## UPuO4 (R-3m)
r2SCAN+U results
electron occupation of the 6d subshell per uranium atom: 1.5
occupied U 6d band center relative to the valence band maximum: -5.58 eV
electron occupation of the 5f subshell per uranium atom: 2.5
occupied U 5f band center relative to the valence band maximum: -2.75 eV
electron occupation of the 6d subshell per plutonium atom: 1.1
occupied Pu 6d band center relative to the valence band maximum: -5.14 eV

## RbTlHfSe3 (P2_1/m)
r2SCAN+rVV10 results
electron occupation of the 4p subshell per rubidium atom: 6.0
occupied Rb 4p band center relative to the valence band maximum: -11.32 eV
electron occupation of the 6s subshell per thallium atom: 1.8
occupied Tl 6s band center relative to the valence band maximum: -4.49 eV
electron occupation of the 6p subshell per thallium atom: 1.1
electron occupation of the 5d subshell per hafnium atom: 2.6

## Hf2Ni2Rh4B (I4/mmm)
r²SCAN results
electron occupation of the 5d subshell per hafnium atom: 2.8
Hf 5d-band center vs. EF (occupied states): -3.14 eV
electron occupation of the 3d subshell per nickel atom: 8.8
Ni 3d-band center vs. EF (occupied states): -1.85 eV
electron occupation of the 4d subshell per rhodium atom: 8.3
Rh 4d-band center vs. EF (occupied states): -3.01 eV

## Ba3GaO (Pnma)
r2SCAN+rVV10 results
electron occupation of the 2p subshell per oxygen atom: 5.3
O 2p-band center vs. EF (occupied states): -3.49 eV

## RuIr2 (P-3m1)
r²SCAN results
electron occupation of the 4d subshell per ruthenium atom: 7.1
Ru 4d-band center vs. EF (occupied states): -3.33 eV
electron occupation of the 5d subshell per iridium atom: 7.8
Ir 5d-band center vs. EF (occupied states): -3.92 eV

## MgIr2Ga (Fm-3m)
r²SCAN results
electron occupation of the 5d subshell per iridium atom: 8.3
Ir 5d-band center vs. EF (occupied states): -2.49 eV
electron occupation of the 4s subshell per gallium atom: 1.2
Ga 4s-band center vs. EF (occupied states): -7.60 eV
electron occupation of the 4p subshell per gallium atom: 2.5
Ga 4p-band center vs. EF (occupied states): -4.14 eV

## Cs2TlScF6 (Fm-3m)
r²SCAN results
electron occupation of the 3d subshell per scandium atom: 1.1
occupied Sc 3d band center relative to the valence band maximum: -3.27 eV
electron occupation of the 2p subshell per fluorine atom: 5.7
occupied F 2p band center relative to the valence band maximum: -2.63 eV

## Au4Sb2Te3 (C2/m)
r2SCAN+rVV10 results
electron occupation of the 5s subshell per tellurium atom: 1.9
Te 5s-band center vs. EF (occupied states): -11.65 eV
electron occupation of the 5p subshell per tellurium atom: 4.3
Te 5p-band center vs. EF (occupied states): -3.49 eV

## BaSr3Co4O12 (P1)
r2SCAN+U results
electron occupation of the 5p subshell per barium atom: 5.9
occupied Ba 5p band center relative to the valence band maximum: -10.34 eV
electron occupation of the 3d subshell per cobalt atom: 6.9
occupied Co 3d band center relative to the valence band maximum: -3.37 eV
electron occupation of the 2p subshell per oxygen atom: 5.0
occupied O 2p band center relative to the valence band maximum: -2.36 eV

## FeSe2 (Pa-3)
r²SCAN results
electron occupation of the 3d subshell per iron atom: 6.9
occupied Fe 3d band center relative to the valence band maximum: -0.84 eV
electron occupation of the 4p subshell per selenium atom: 4.3
occupied Se 4p band center relative to the valence band maximum: -3.91 eV

## CrCo2InC (P4/mmm)
r²SCAN results
electron occupation of the 3d subshell per chromium atom: 5.1
Cr 3d-band center vs. EF (occupied states): -2.54 eV
electron occupation of the 3d subshell per cobalt atom: 7.8
Co 3d-band center vs. EF (occupied states): -2.18 eV
electron occupation of the 5s subshell per indium atom: 1.2
In 5s-band center vs. EF (occupied states): -7.09 eV

## Rb2TlPuSe4 (P2/m)
r2SCAN+rVV10 results
electron occupation of the 5f subshell per plutonium atom: 5.1
Pu 5f-band center vs. EF (occupied states): -1.45 eV
electron occupation of the 4p subshell per selenium atom: 4.7
Se 4p-band center vs. EF (occupied states): -2.22 eV

## TlLaMgBr6 (P-31c)
r2SCAN+rVV10 results
electron occupation of the 4p subshell per bromine atom: 5.5
occupied Br 4p band center relative to the valence band maximum: -1.79 eV

## Pb2Mn3O8 (C2/m)
r2SCAN+U+rVV10 results
electron occupation of the 2p subshell per oxygen atom: 4.9
occupied O 2p band center relative to the valence band maximum: -3.37 eV

## Ca2AgGe2 (P4/mbm)
r²SCAN results
electron occupation of the 4d subshell per silver atom: 9.8
Ag 4d-band center vs. EF (occupied states): -4.96 eV
electron occupation of the 4s subshell per germanium atom: 1.7
Ge 4s-band center vs. EF (occupied states): -8.20 eV
electron occupation of the 4p subshell per germanium atom: 3.6
Ge 4p-band center vs. EF (occupied states): -2.10 eV

## Mn5(HAsO4)2(AsO4)2·10H2O (P-1)
r2SCAN+U results
electron occupation of the 4p subshell per arsenic atom: 1.2
occupied As 4p band center relative to the valence band maximum: -6.15 eV
electron occupation of the 2p subshell per oxygen atom: 5.1
occupied O 2p band center relative to the valence band maximum: -4.52 eV